Calculated properties

* CdHg$_4$SSe$_4$ in Imm2, neutral S interstitial (S$_{i}$), 30-atom cell, from the pure elements: LDA (remark: doubtful: it includes the strain energy of another functional's geometry) defect formation energy 0.96 eV
* AlB$_4$N$_5$ in I$\bar{4}$, neutral N monovacancy (V$_{N}$) (3-fold site), 30-atom cell, from the pure elements: r2SCAN defect formation energy 5.85 eV
* Ba$_2$YB$_2$O$_6$Cl in P2$_1$/m, neutral O monovacancy (V$_{O}$) (site 2 of 4), 48-atom cell, from the pure elements: MACE-MPA-0+D3(BJ) (machine-learned potential) defect formation energy 6.20 eV
* delafossite PdCoO$_2$, neutral Co on the Pd site (Co$_{Pd}$), 28-atom cell, from the pure elements: HSE06 (remark: doubtful: it includes the strain energy of another functional's geometry) defect formation energy -0.79 eV